According to RPBE//rev-vdW-DF2, Ru(cyclo[CH2CHCHCHCHCH]) adsorbed on Ru(10-15) (remark: the same calculation in rev-vdW-DF2 missed its lab check) has a formation energy w.r.t. Ru(s) + CH4(g) + H2(g) of 6.17 eV. According to DD-PBE0, a substitutional nitrogen impurity (N_O) in low-density (4.75 g cm⁻³) amorphous InGaZnO4 (at an O site originally bonded to Ga at 1.83 Å, In at 2.10 Å, In at 2.21 Å, Fermi level at the conduction band minimum, against ½N2 and ½O2) (remark: a learned potential made the glass; not checked against measurements, and a related check on crystals missed; one site in one model) has an E_f (q = +1) of 7.11 eV and an E_f (q = -1) of 3.51 eV. According to optB88-vdW//rev-vdW-DF2, MoO((CH3)3CN) adsorbed on Mo(111) (remark: the same calculation in rev-vdW-DF2 missed its lab check) has a formation energy E_f with respect to solid molybdenum and gaseous CH4, NH3, H2O and H2 of -0.79 eV.